First-principles data

r2SCAN+rVV10 predicts that monoclinic YCe$_2$Rb$_3$Se$_6$ (C2/m, no. 12) has a volume per atom of 32.0 Å³ per atom.

DFT-r2SCAN gives orthorhombic BiPd$_2$La (Pmmn, no. 59) a La-5d N(E$_F$) per eV per La atom of 0.35, a La-4f N(E$_F$) per eV per La atom of 0.030, a Pd-4d N(E$_F$) per eV per Pd atom of 0.088, a Bi-6s N(E$_F$) per eV per Bi atom of 0.021 and a Bi-6p N(E$_F$) per eV per Bi atom of 0.12.

DFT-r2SCAN predicts that LaIr2Al9 (I41/amd) has an imaginary part of the interband dielectric function at 0.5 eV of 85, an imaginary part of the interband dielectric function at 0.75 eV of 51, an imaginary part of the interband dielectric function at 1 eV of 39, an imaginary part of the interband dielectric function at 1.25 eV of 33, an imaginary part of the interband dielectric function at 1.5 eV of 27 and an imaginary part of the interband dielectric function at 2 eV of 26.

DFT-r2SCAN gives orthorhombic AlGa$_2$CuIr$_2$Ti$_3$ (Amm2, no. 38) an avg. Bader vol. (Ti) of 9.9 Å3, an avg. Bader vol. (Ir) of 23.8 Å3, an avg. Bader vol. (Cu) of 17.5 Å3, an avg. Bader vol. (Ga) of 15.1 Å3 and an avg. Bader vol. (Al) of 8.0 Å3.

DFT-r2SCAN gives orthorhombic BaBe$_2$B$_2$O$_6$ (Fddd, no. 70) a ∂E$_g$/∂p of 101 meV/GPa, a theoretical band gap volume deformation potential of -8.27 eV, a theoretical derivative of the smallest direct gap with respect to ln V of -8.93 eV and a bulk modulus B of 82.2 GPa.

DFT-r2SCAN gives tetragonal Al$_2$TiZr (P4/mmm, no. 123) a Ti–Al nearest-neighbor distance of 2.84 Å and a Zr–Zr nearest-neighbor distance of 2.94 Å.

r2SCAN+rVV10 shifted to the HSE06 gap gives C16H11NO2 (P-1) a long-wavelength refractive index of 1.91, an ion-clamped dielectric constant of 3.64, a refractive index at 589 nm of 2.01, a zero-frequency electronic birefringence Δn(0) of 0.492, an optical birefringence at 589 nm of 0.611 and an Abbe number of 11.

DFT-r2SCAN gives tetragonal Au$_4$SrAs$_2$ (P4$_2$/mnm, no. 136) a ΔE$_f$ of -0.36 eV per atom.